Crystal & Space group & System & Theory & Remark & Result \\
\hline
Cl⁻ + NiCl(AsH$_3$)⁺ ion-pair channel of gas-phase NiCl$_2$(AsH$_3$) under electron impact & - & - & CCSD(T)//ωB97X-D3(BJ) & not checked against measurements & E$_{th}$ (thermochemical, 0 K) 7.73 eV \\
rutile (titania) & - & hydrogen interstitial defect neighboring a hydrogen interstitial defect, charge +2, C1 symmetry, local vibrational mode: the 2nd highest of 4, mainly a stretch of O-H & RPBE at r²SCAN's lattice & the perfect host has unstable modes in r2SCAN & vibrational frequency in the harmonic approximation 3399 cm^-1 \\
H-terminated Si(100)-(2×1) (one H per dimer atom) & - & F atom (in C2HF3O2; bonded to C; one of 3 alike) of reacted CF3COOH (inserted into a surface Si-Si bond), at a coverage of 0.85/nm² & r²SCAN+rVV10 & other products may be lower & fluorine–carbon bond length 1.35 Å; z coordinate relative to the highest non-hydrogen atom of the slab without adsorbate 3.8 Å \\
reaction CCHCHCHCHO* + O* → CCHCHCHCO* + OH* on the Rh(211) surface & - & - & r²SCAN+rVV10//rev-vdW-DF2 & not checked against measurements; the slab's lower magnetic state isn't used & ΔE$_{rxn}$ (species adsorbed separately) -0.44 eV \\
organosilicate glass (SiCOH) with CH3/Si = 1/3 (Si$_{30}$C$_{10}$O$_{55}$H$_{30}$ model) & - & one NO molecule, at the bottleneck in one periodic cell, closest contact 2.37 Å between N of the gas and H of the glass, opening centred 1.45 Å from the nearest atom of the undisturbed structure & r²SCAN+rVV10 & the glass is a bond-switching model; the search can miss sites where the gas takes an electron or reacts & length of the diffusive jump over the energy barrier 1.4 Å; maximum net displacement of a glass atom in the jump over the barrier 0.8 Å; diffusion barrier of that individual hop from its less stable site, with coarser settings 0.01 eV; energy barrier for that single jump from its lower-energy side at coarser settings 0.05 eV \\
amorphous InGaZnO4 & - & O atom (bonded to 2 In, 1 Ga and 1 Zn; 3.47 Å from the defect) at interstitial H (charge +1; as a hydroxyl; nearest metals Ga at 2.4 Å, Ga at 2.7 Å, Zn at 2.7 Å, Ga at 2.8 Å and Ga at 3.2 Å) & LAK on r²SCAN geometries & such values missed their lab check; a learned potential made the glass; includes a lasting rearrangement of the glass; the sign means little, as η is near 1 & nuclear quadrupole coupling constant C_Q of ¹⁷O 3.95 MHz \\
reaction Ru(cymene)(chd)* + O* → Ru(chd)* + cyclo[C(CH(CH3)2)CH(O)CHC(CH3)CHCH]* on Ru(0001) & - & chd: 1,3-cyclohexadiene, cymene: p-cymene & RPBE//rev-vdW-DF2 & this method puts whole depositions too far uphill & ΔE$_{rxn}$ (species adsorbed separately) -0.86 eV \\
(NH$_2$ + H)/AlN(10$\bar{1}$0) at a coverage of one NH$_2$ on each surface Al and one H on each surface N & - & reaction N-AlMe(OiPr)* + NH2 → N-Al(OiPr)(CH2)* + NH3 (hydrogen abstraction by a radical; following N-H* + AlMe2(OiPr) → N-AlMe(OiPr)* + CH4; the grafted Al is bonded to one N and one NH2 of the surface), slab area 0.93 nm² per cell & r²SCAN+rVV10 & - & TS bond length of the new N-H bond 1.38 Å; TS bond length of the scissile C-H bond 1.25 Å; saddle-point imaginary-mode frequency (lower bound) 1075 cm^-1 \\
otherwise H-covered Si(001)-2×1 with rebonded SB steps & - & reaction SiH2Cl2(g) → SiH2Cl* + Cl* (dissociative adsorption; SiH2Cl goes to the Ge atom and Cl to the Si atom) at two neighbouring rebonded atoms at a step's foot (bare Si and bare Ge), 4.73 nm² cell & HSE06-D3(BJ)//r²SCAN+rVV10 & r2SCAN+rVV10 missed its lab check on barriers; a barrierless path may exist & activation energy from the adsorbed state 0.04 eV; TS energy vs. separated reactants -0.58 eV; activation energy for the back reaction 1.98 eV \\
gas-phase reaction CH3CH2SH + cyclo[OSiH2OSiH2] → CH3CH2SSiH2OSiH2OH & - & second reactant: a molecular model of a siloxane ring of two Si; surface modeled: silica & CCSD(T)//ωB97X-D3(BJ) & not checked against measurements & H(products) − H(reactants) at 298 K -82.7 kJ/mol \\
3C-SiC (F-43m) with P on 3.12% of the Si sites (1.5×10²¹ cm⁻³) & - & periodic array of neutral dopants, at the undoped r2SCAN lattice, no spin-orbit coupling & HSE06 on r²SCAN geometries & not checked against measurements & Fermi level position above the CBM 0.651 eV \\
p(2×1)-O/Mo(110) (0.5 ML, threefold hollow) & - & surface Mo atom (bonded to 2 O and 10 Mo, and to N of the adsorbate; 1.0 Å below the adsorbate-free surface's top heavy atom) beside reacted ZrCp(NMe2)3 (split into C9H17N2Zr (on Mo and O) and C2H6N (on Mo)), at a coverage of 0.89/nm² & RPBE ΔSCF on r²SCAN+rVV10 geometries & its lab check passed, but had no case like this; other products may be lower & Mo 3d5/2 binding energy (referenced to the Fermi level, calibrated to one measured line) 228.35 eV; Mo 3d5/2 binding energy shift relative to the substrate peak 0.45 eV \\
dried a-SiO$_2$ substrate with strained Si exposed at the surface and free OH at 1.4 groups/nm² & - & reaction SiH4 → SiH3* + H* (opening one of the surface's Si-O bonds), 1.45 nm² supercell, gas pressure 10 Pa & transition-state theory on HSE06-D3(BJ)//r²SCAN+rVV10 & r2SCAN+rVV10 missed its lab check on sticking probabilities; one patch of a glass that a learned potential made; the slab has a lower form & activation energy of the reaction from the adsorbed state, from the local Arrhenius slope at 250 °C 0.39 eV; log10 of the forward rate constant from the adsorbed state (s⁻¹) at 250 °C 7.2; base-10 logarithm of the reverse rate coefficient in s⁻¹ at 250 °C -1.3; lg(r$_f$ / s⁻¹) per site, reverse reaction excluded, T = 250 °C 0.7 \\
C (carbon) & #227 & substitutional B on the C site at the Lomer dislocation core, Burgers vector 1/2⟨110⟩, line along ⟨110⟩, glide plane (001), core structure: 5/7 ring, one defect per 10.1 Å of line & HSE06 on r²SCAN geometries & the same calculation in r2SCAN missed its lab check in Si; the crystal between the cell's cores is strongly sheared & E$_b$ to the dislocation (q = -1, E$_b$ > 0 attractive) 1.63 eV \\
clean W(110) surface & - & reaction MoOCl4 → MoOCl3* + Cl* at a full inhibitor layer of 3-hexyne (bound by hexyne → C6H9* + ½ H2; 3.4 per nm²), 1.48 nm² supercell, gas pressure 10 Pa & transition-state theory on r²SCAN+rVV10 & not checked against measurements; each molecule is taken to wait as the bound ion; its electronic state is in doubt; the adsorbed precursor is ionized, so this holds only at about one per cell; with estimated vibrations & activation energy of the reaction from the adsorbed state, from the local Arrhenius slope at 400 °C 1.27 eV; log₁₀ of the Arrhenius prefactor for the surface reaction starting from the adsorbed state, in s⁻¹, at 400 °C 11.8; log10 of the forward rate constant from the adsorbed state (s⁻¹) at 400 °C 2.3; lg(r$_f$ / s⁻¹) per site, reverse reaction excluded, T = 400 °C 1.7 \\
adsorbate layer of NH$_3$ on RuAl(100) with Al termination & - & cell cross-section 1.07 nm^2 & harmonic free energies on rev-vdW-DF2 & not checked against measurements; rough, and ignores reactions & θ$_{eq}$ at 200 °C and 10 Pa NH$_3$ 0.0 per nm²; θ$_{eq}$ at 300 °C and 10 Pa NH$_3$ 0.0 per nm²; θ$_{eq}$ at 400 °C and 10 Pa NH$_3$ 0.0 per nm² \\